First-principles data

Compound; Space group; Theory; Remark; Average high-frequency dielectric constant; Long-wavelength index of refraction (isotropic average)
rhombohedral RbPt2Se3; R-3m; PBEsol; doubtful; 9.796; 3.130